Calculated properties

At the PBEsol on r²SCAN+rVV10 geometries level, a (001) superlattice of perovskite BaTiO3 and BaSnO3 (1 and 1 cation planes in turn, stress-free, space group Amm2, pseudocubic axes a ≤ b) (remark: not checked against measurements) shows a mean Born effective charge of Ba along a of 2.80 e, a mean Born effective charge of Ba along b of 2.80 e, a mean Born effective charge of Ba along c of 2.76 e, a mean Born effective charge of Ti along a of 5.52 e, a mean Born effective charge of Ti along b of 5.52 e and a mean Born effective charge of Ti along c of 5.73 e. According to PBEsol on r²SCAN+rVV10 geometries, a (111)-oriented BaTiO3/BaZrO3 perovskite superlattice (2 and 2 cation planes in turn, stress-free, space group Cm, pseudocubic axes a ≤ b ≤ c) (remark: not checked against measurements) has a mean Born effective charge of Ba along a of 2.76 e, a mean Born effective charge of Ba along b of 2.76 e, a mean Born effective charge of Ba along c of 2.76 e, a mean Born effective charge of Ti along a of 6.60 e, a mean Born effective charge of Ti along b of 6.60 e and a mean Born effective charge of Ti along c of 6.39 e.